With HSE, we obtain for Ag substituting for Hg (site 2 of 4) in BeHg2Te3 (space group P3m1) (6.25% Ag) (remark: doubtful) a net spin magnetic moment per cell of 0.000 μ_B and a highest spin magnetic moment among all atomic sites of 0.000 μ_B.
With WC, we obtain for a Sb dopant on a S site (Sb_S) (site 5 of 8) in ordered Mg0.125Cd0.5Zn0.375S (space group P3m1) (1-in-24 replacement) (remark: doubtful: the moment doesn't fit the electron count, so bands are partly filled on this k-mesh) a net spin magnetic moment per cell of 0.750 μ_B and a highest spin magnetic moment among all atomic sites of 0.331 μ_B.